Simulation summary

| Compound | Space group | Case | Functional | Remark | Result | lab value |
|---|---|---|---|---|---|---|
| LiOsBi2O6 | R3 | - | hybrid DFT (HSE06) | - | largest local magnetic moment (spin contribution) 2.142 μB | - |
| CsMnBr₃ | P6₃/mmc | (0001) in-plane biaxial strain of +2%, no out-of-plane cell relaxation | DFT-PBEsol | not the ground state | largest local magnetic moment (spin contribution) 4.374 μB; magnetocrystalline anisotropy K per atom (K > 0 for an easy axis) -0.027 meV per atom; magnetocrystalline anisotropy energy density (positive for an easy axis) -0.134 MJ/m³; orbital magnetic moment of the most magnetic element 0.011 μB; ΔE vs. the undeformed cell 2.389 meV per atom; mean in-plane stress (negative in compression) 0.612 GPa | unstrained CsMnBr3 (CsNiCl3 type, P63/mmc): ordered moment 3.5 μB (for Mn, 4.5 K) |
| Ba2FeTaO6 | Fm-3m | spins 120° spiral | WC | - | largest local magnetic moment (spin contribution) 3.945 μB; total energy with respect to the ferromagnetically initialised state -21.78 meV per Fe atom | - |
| CoSnO3 | R-3 | -1% uniaxial strain along [0001] | hybrid DFT (HSE06) | - | largest local magnetic moment (spin contribution) 2.735 μB; ΔE vs. the undeformed cell 0.756 meV per atom; uniaxial stress σ (positive in tension) -1.873 GPa | - |
| VGaF3 | Pm-3m | +1% biaxial strain in the (001) plane | DFT (r2SCAN) | - | largest local magnetic moment (spin contribution) 2.374 μB; ΔE vs. the undeformed cell 1.617 meV per atom; mean in-plane stress (negative in compression) 1.816 GPa | - |
| murdochite-type Mg₆MnO₈ | - | - | DFT-PBEsol | - | largest local magnetic moment (spin contribution) 2.465 μB | - |
| LiLa2FeO6 | R-3 | - | PBEsol+SOC | not the ground state | largest local magnetic moment (spin contribution) 2.279 μB; maximum absolute local orbital moment 0.001 μB | - |
| CrSeBr | C2/m | spiral magnetic structure, 120° turn angle | LDA+U | - | largest local magnetic moment (spin contribution) 3.073 μB; relative energy (ferromagnetic start = 0) 102.6 meV per Cr atom | - |
| Ir₆CoNi | C2/m | spiral magnetic structure, 120° turn angle | DFT-PBEsol | doubtful | largest local magnetic moment (spin contribution) 0.296 μB; energy relative to the state initialized with parallel spins 5.112 meV per Co atom | - |
| Na₂MnSnSe₄ | I4̄ | uniaxial strain ∥ [001]: +1.2% | hybrid DFT (HSE06) | - | largest local magnetic moment (spin contribution) 4.412 μB | - |
| Ba₂MnO₃ | P3̄m1 | - | HLE17 | - | largest local magnetic moment (spin contribution) 4.636 μB | - |
| AlVO₃ | C2/m | spin-parallel state | DFT-PBEsol | - | largest local magnetic moment (spin contribution) 1.818 μB | - |
| BaReF₆ | R3̄ | - | DD-RSH-CAM | - | largest local magnetic moment (spin contribution) 2.961 μB | - |
| CuAlF6 | P-3 | - | DFT-PBEsol | doubtful | largest local magnetic moment (spin contribution) 0.950 μB | - |
| MnGe2SeTe2 | I4/mmm | - | r2SCAN+rVV10 | not the ground state | largest local magnetic moment (spin contribution) 4.633 μB | - |
| MnMoIr₆ | P6̄m2 | spin-parallel state | DFT-PBEsol | - | largest local magnetic moment (spin contribution) 2.532 μB; density of electronic states g(E) within roughly 0.4 eV on either side of the Fermi level 0.796 states/eV per atom; near-EF spin polarization 36.82 % | - |